Calculated properties

With DFT (r2SCAN), we obtain for the fcc Rh(111) / 4 atomic planes of W2N (fcc metal with ordered N in half of its octahedral holes)(001) / fcc Rh(111) junction (written from the bottom layer up, lattice-matched with 15:5:15 surface cells, strains up to 2%, close-packed rows misoriented by 4° at the lower interface and 4° at the upper, upper lead in the same crystal orientation as the lower) (remark: an idealized interface; a layer is distorted or partly rebuilt; a lower structure may exist) a net Bader charge per area of the lower Rh of -3.6 e/nm², a net Bader charge per area of the W2N of 7.2 e/nm² and a net Bader charge per area of the upper Rh of -3.6 e/nm². With DFT (r2SCAN), we obtain for the fcc Rh(111) / 7 atomic planes of bcc Mo(110) / fcc Rh(111) junction (listed from the bottom up, matched at 6:5:6 surface cells, strained by up to 3%, each crystal's close-packed rows turned from the last one's by 19° then 19°, the two leads twinned) (remark: an idealized interface) a net Bader charge per area of the lower Rh of -4.2 e/nm², a net Bader charge per area of the Mo of 8.4 e/nm² and a net Bader charge per area of the upper Rh of -4.2 e/nm².